Computed values

Task: estimate the rev-vdW-DF2 result for NiCl2 adsorbate on delta-Ni2Si(100) indexed with b < a < c, Ni termination, precovered with O at 9.6 nm⁻² (periodic surface cell of 1.05 square nanometres) (remark: the surface itself rearranges; an adsorbed state may be short-lived; it may split as it lands; the layer has a lower arrangement that the search missed; may include a further rebuilding of the surface).
Answer: minimum adsorbate–surface Ni–Si distance 2.27 Å, d_min(Ni_ads-Ni_surf) 2.47 Å, minimum adsorbate–surface Cl–Si distance 2.14 Å, minimum adsorbate–surface Cl–Ni distance 2.22 Å and longest Ni-Cl bond length in the adsorbate 2.32 Å

Task: estimate the rev-vdW-DF2 result for Ni(dmap)2 adsorbed on Ni/Si-terminated NiSi(111) precovered with 10.4 O per nm² (1.54 nm² cell, dmap: 1-dimethylamino-2-propoxide) (remark: the surface itself rearranges; the layer rearranges into a lower form than its reference; an adsorbed state may be short-lived; the layer has a lower arrangement that the search missed; may include a further rebuilding of the surface).
Answer: minimum adsorbate–surface Ni–Si distance 2.43 Å, d_min(Ni_ads-Ni_surf) 2.67 Å, minimum adsorbate–surface O–Si distance 1.71 Å, longest carbon-carbon bond length in the adsorbate 1.53 Å, longest Ni-O bond length in the adsorbate 2.08 Å and longest C-O bond length in the adsorbate 1.45 Å